PBEsol predicts that BaPbHfZrO₆ [Cm] (remark: doubtful: the cell and its end members may not have kept one structure) has an energy of mixing ΔE_mix (reference states: BaPbHf₂O₆ and BaPbZr₂O₆, both in space group Imm2) of 0.188 meV atom⁻¹.